Calculated properties

DFT-r2SCAN gives the (010) face of monoclinic SrCaLaBiO6 [Pc] a valence band maximum below the vacuum level of 5.78 eV.

DFT-r2SCAN gives the (14-50) face of rhombohedral Ti-Ru-Be compound Ti6Ru7Be [R-3] a work function φ of 4.52 eV.

r2SCAN, from the Fermi surface gives WRh [Pmma] a mean plasma frequency of 6.73 eV.

DFT-r2SCAN predicts that the (010) face of orthorhombic La-Os compound La2Os [Pnma] has an E_surf of 0.78 J/m².

DFT-PBEsol predicts that monoclinic barium scandium telluride (BaSc6Te8) [P2/m] has a total magnetic moment per atom of 0.00 μB/atom.

DFT-r2SCAN gives orthorhombic Ca-Y-Au compound Ca2YAu3 [Cmmm] a shear modulus of elasticity of 26 GPa and an elastic modulus of 68 GPa.

DFT-r2SCAN predicts that orthorhombic calcium titanium tin oxide (CaTi4Sn3O12) [Pmmn] has a Wulff-averaged surface energy of 0.61 J/m², a Wulff area ratio A_{hkl}/A_total for the dominant form of 40 %, a flatness of the Wulff polyhedron of 1.03, an elongation of the equilibrium crystal shape of 1.18, a sphericity Ψ of the equilibrium particle shape of 0.86 and an E_form (5 nm NP) of -2.619 eV/atom.

DFT-HSE06 gives trigonal cesium bismuth oxide (Cs3Bi5O9) [P31m] a calculated VBM–CBM gap of 3.09 eV.